DFT results

According to r2SCAN with half a core hole, an O atom (neighbours Ga at 1.93 Å (which has 5 O), In at 2.16 Å (6 O), In at 2.20 Å (6 O)) in amorphous InGaZnO4 (defect-free, quenched sample 4, 1 eV broadening, energy scale calibrated to ZnO's measured peak) (remark: not checked against measurements; a learned potential made the glass) has an O K-edge absorption cross section at the 1st of 3 peaks of 1.21 Mb, an O K-edge absorption cross section at the 2nd of 3 peaks of 0.83 Mb and an O K-edge absorption cross section at the 3rd of 3 peaks of 0.77 Mb.

According to RPBE//r2SCAN+rVV10, the removal of one surface atom as SiO(g) on 4H-SiC(0001), with one H on each top Si atom, after adsorbing 12.2 O per nm² (0.98 nm² supercell) (remark: not checked against measurements; a rebuilt layer, which a real surface needn't reach; an upper bound; on the hexagonally stacked one of this polytype's two terraces) has an energy cost of removal at the easiest site found, with any ligands abstracted from the surface of 9.70 eV.

At the r2SCAN+rVV10 level, an unsupported 8-cation-layer (011) slab cleaved from ferroelectric o-HfO₂ (Pca21) (polar direction c, 37 Å² surface cell with 1 H⁺ attached to the negative face and 1 Cl⁻ to the positive face) (remark: not checked against measurements) shows a Δd_1,2/d_bulk (cation layers counted from the positive-polarization face) of -21.5 %, a Δd_2,3/d_bulk (cation layers counted from the positive-polarization face) of 10.4 %, a Δd_3,4/d_bulk (cation layers counted from the positive-polarization face) of -3.1 %, a Δd_4,5/d_bulk (cation layers counted from the positive-polarization face) of 2.4 %, a Δd_5,6/d_bulk (cation layers counted from the positive-polarization face) of -2.2 % and a Δd_6,7/d_bulk (cation layers counted from the positive-polarization face) of 4.7 %.

According to r2SCAN+rVV10//rev-vdW-DF2, AlF₂I(ads) → AlFI(ads) + F(ads) on RhAl(110) with mixed Al/Rh termination (remark: this method puts whole depositions too far uphill; a pose with a barely broken bond is lower) has a ΔE_rxn (species adsorbed separately) of 0.42 eV.

At the HSE06 on r2SCAN+rVV10 geometries level, a suspended 4-cation-layer-thick TiO₂ membrane cut parallel to the (110) plane of anatase (I41/amd) (zero adsorbate coverage) (remark: not checked against measurements) shows a surface energy (mean of both faces) of 1.1 J/m2 and an absolute difference in E_vac between the top and bottom surfaces of 0.00 eV.

At the r2SCAN+rVV10 level, Hf-substituted anatase TiO₂ (2 Hf on Ti sites per 8 formula units) (one SQS supercell relaxed to zero stress, C2/m symmetry) (remark: not checked against measurements) shows a mean titanium–ligand distance of 1.952 Å, an effective coordination number of Ti of 5.9, a mean hafnium–ligand distance of 2.053 Å and an effective coordination number of Hf of 6.

At the DFT-LDA level, wurtzite GaN with In on 33.3% of the cation sites ((0001) film at -3% biaxial strain, one quasi-random Ga32In16N48 cell) (remark: not checked against measurements) shows a unit-cell parameter a of 3.170 Å and a lattice constant c of 5.410 Å.

According to r2SCAN+rVV10//rev-vdW-DF2, Cu(CH₃N(CH₃)CH₂CH(CH₂)O)* → Cu* + CH₃N(CH₃)CH₂CH(CH₂)O* on θ-CuAl₂(001) (Al termination) (remark: this method puts whole depositions too far uphill; the surface itself rearranges) has a ΔE_rxn (species adsorbed separately) of -0.15 eV.

According to ωB97M-V/SMD//B3LYP-D4, the second intermediate in the aqueous oxidation of the Si-Si bond of SiF3-SiH3 (a cluster model of silicon) by HO2⁻ (3 further explicit waters, etchant at 1 mol/L, multistep oxidation; at this point: adduct) has a WBI(Si–Si_leaving) of 0.88, an IAO-derived charge of the silicon center of 1.65 e, a q_IAO(leaving Si) of 0.26 e and a Wiberg index of the Si–O bond just formed of 0.70.

According to ωB97M-V/C-PCM//B3LYP-D4 with no outer waters and a literature proton hydration energy, the aqueous half-reaction [Cu(C4H13N3)(H2O)2]²⁺ + e⁻ ⇌ [Cu(C4H13N3)(H2O)]⁺ + H2O (ligand, in any protonation state: diethylenetriamine) (remark: the same calculation in ωB97M-V/SMD missed its lab check) has a standard half-cell reduction potential versus SHE of 0.18 V.

At the r2SCAN on r2SCAN+rVV10 geometries level, a C atom (bonded to 2 H, N and C; C-N 1.43 Å, C-C 1.51 Å) of intact adsorbed SiH3(NEt2) on bare (110) face of RuAl (coverage = 1.00/nm2) (remark: at best metastable, as a reacted form is lower) shows an initial-state Bader charge of C (no core hole) of 0.42 e, a final-state Bader charge of C, including the core-hole charge of -0.73 e and a number of electrons gained by the adsorbate on core-hole formation from Bader analysis, which overestimates the charge transfer of 0.46.

According to r2SCAN meta-GGA, a manganese-for-carbon substitution in tantalum carbide (TaC) [Fm3̄m] has a QTAIM atomic charge q(Mn) of -1.14 e, a Mn site moment, m(Mn) of 0.0 μB, a V_rel of 8.6 Å3 and a nearest Mn–Ta separation of 2.32 Å.

According to DFT-LDA, polar orthorhombic (Pca21) HfO2 with Ti on 6.25% of the cation sites ((001) film at -2% biaxial strain, one quasi-random Hf30Ti2O64 cell) (remark: not checked against measurements) has a unit-cell parameter a of 5.067 Å, a lattice constant b of 4.859 Å and a lattice constant c of 5.053 Å.

At the HSE06 hybrid DFT level, an adatom of Cl on free-standing monolayer 2H-MoS2 (remark: such sites, shapes and spins missed their lab check) shows a total magnetic moment (spin only) in charge state +1 of 0.0 μB, a nearest-neighbour Cl–S distance in charge state +1 of 1.99 Å, a vertical height of Cl above the outermost atomic layer of the monolayer, charge state +1 of 1.88 Å, a Cl Bader charge, charge state +1 of -0.14 e, a total magnetic moment (spin only) in charge state 0 of 1 μB and a nearest-neighbour Cl–S distance in charge state 0 of 2.45 Å.

According to scalar-relativistic r2SCAN, a two-atom system of uncharged Ta and Tl in free space (positive sign corresponds to δ+ on Tl, lowest electronic state obtained) has a dipole moment at a separation of 0.45 Å of -2.32 D, a dipole moment at a separation of 0.5 Å of -2.36 D, a dipole moment at a separation of 0.6 Å of -3.86 D, a dipole moment at a separation of 0.7 Å of -6.34 D, a dipole moment at a separation of 0.8 Å of -4.29 D and a dipole moment at a separation of 0.9 Å of -3.90 D.

According to RPBE ΔSCF on r2SCAN+rVV10 geometries, a surface Ir atom (bonded to O and 9 Ir, and to Si of the adsorbate; 1.2 Å below the adsorbate-free surface's top heavy atom) beside intact adsorbed SiHCl3 on Ir(111) with a quarter monolayer of O adsorbed at fcc hollows in a (2×2) pattern (coverage = 0.98/nm2) (remark: its lab check passed, but had no case like this; partly dissociated, with a bond stretched by over 18%; at best metastable, as a reacted form is lower) has an Ir 4f7/2 BE (vs. EF, one-point calibration to experiment) of 60.69 eV and a ΔEB(Ir 4f7/2) relative to the substrate line of -0.12 eV.

At the r2SCAN+rVV10 level, the reaction SiH3CH3(g) → SiH2CH3* + H* (dissociative adsorption; SiH2CH3 goes to the Ge atom and H to the Si atom) at the two atoms of one dimer (bare Si and bare Ge) on bare Si(001)-2×1 surface (2.36 nm² supercell) shows a ZPE correction to the activation barrier, relative to the adsorbed state of -0.02 eV, a zero-point vibrational contribution to the energy of the activated complex, relative to the separated reactants of 0.01 eV, a zero-point vibrational contribution to ΔE_ads in the pre-reaction state of 0.03 eV and a difference in zero-point energy between the product and the separated reactants (product minus reactants) of 0.04 eV.

At the DFT-LDA level, Ga-substituted AlN in the layered hexagonal phase, kept flat, with Ga at 16.7% cation-site occupancy (fully relaxed, single Al₄₀Ga₈N₄₈ SQS) (remark: not checked against measurements) shows an energy difference from the wurtzite phase, E − E_wurtzite of 258.2 meV per formula unit.

According to rev-vdW-DF2, the reaction cyclo[C(CHC)CHCHCHCH]* → CHCHCHC(CH)CHC* on Ru(0001) precovered with 2.0 CN per nm² (supercell area of 1.02 nm²) has a stretched C–C distance of the dissociating bond in the transition state of 2.01 Å, an imaginary frequency of the transition state (magnitude, rigid slab) of 423 cm-1, a net atomic Bader charges summed over the adsorbate in the transition state of -0.99 e and a zero-point energy contribution to the forward activation barrier of -0.08 eV.

At the HISS level, V_O + 2 H near the amorphous SiO₂/amorphous InGaZnO₄ interface, model 2 (at a depth of 1.8 Å in amorphous SiO₂ from interface 2) (remark: one site in one model; the passivant doesn't stay bonded at the defect; its depth differs with its charge; not checked against measurements) shows an Eb relative to 2 free H atoms (positive if bound), EF at the VBM of a-InGaZnO₄ of 10.69 eV and a binding energy against dissociation into 2 free H atoms (positive = bound), at EF = EV + Eg/2 of amorphous InGaZnO₄ of 7.14 eV.

At the r2SCAN+rVV10 level, GaN (wurtzite), Y content 8.33% of cation sites ((0001) epitaxial film, +2% biaxial strain, alloy modeled by one Ga₄₄Y₄N₄₈ SQS) shows an average Bader charge of Ga of 1.64 e, an average Bader charge of Y of 2.02 e and an average Bader charge of N of -1.68 e.

At the PBEsol + Boltzmann transport with a constant mean free path level, TiNiSi-type AlPdY (crystal structure from r2SCAN, cell edges b, a, c in order of increasing length) (remark: the same calculation in r2SCAN missed its lab check; a component's sign depends on the scattering that is assumed) shows an ordinary Hall coefficient R0 at 295 K in a weak field parallel to a (negative for electron-like carriers) of -1.08 ×10⁻¹⁰ m³/C, a low-field ordinary Hall constant at 295 K for a field applied along the b direction (positive if hole-like) of -4.31 ×10⁻¹⁰ m³/C, a low-field ordinary RH (295 K, H ∥ c) of 2.32 ×10⁻¹⁰ m³/C and a low-field ordinary Hall constant at 295 K, averaged over field directions (positive if hole-like) of -1.02 ×10⁻¹⁰ m³/C.

At the DFT-LDA level, a superlattice of alternating (111) layers of perovskite SrTiO₃ and CaHfO₃ (2 and 2 cation planes in turn, stress-free, space group R3, pseudocubic axes a ≤ b ≤ c, single domain at 0 K and fixed strain) (remark: the same calculation in r2SCAN+rVV10 missed its lab check; the cell is polar, so this may be a frozen ferroelectric's response; omits the quantum motion that keeps real SrTiO3 non-polar) shows a mean out-of-plane relative permittivity over a field sweep of ±1 MV cm⁻¹ of 33.9, a polarization induced by 1 MV/cm (normal to the layers, in the stiffer sense) of 2.80 μC/cm², an energy density stored at 1 MV/cm (normal to the layers, in the stiffer sense) of 1.38 J/cm³, a polarization induced by 1 MV/cm (normal to the layers, in the softer sense) of 3.02 μC/cm² and an energy density stored at 1 MV/cm (normal to the layers, in the softer sense) of 1.52 J/cm³.

At the r2SCAN+rVV10 level, polar orthorhombic (Pca21) ZrO2 with Ge on 6.25% of the cation sites, with the dopants filling adjacent cation planes in turn, normal to the polar phase's c axis (stress-free, Zr30Ge2O64 cell) (remark: not checked against measurements) shows a unit-cell parameter a of 5.295 Å, a lattice constant b of 5.051 Å and a lattice constant c of 5.068 Å.